{"compound": "Al-site Mn in the Σ5 (310)/[001] symmetric tilt GB of NiAl with the CsCl structure", "system": "1.29 solute atoms per nm²", "method": "r²SCAN", "remark": "not checked against measurements", "segregation energy from the same sort of site in bulk NiAl (negative if bound) (most stable site) [eV]": -0.14}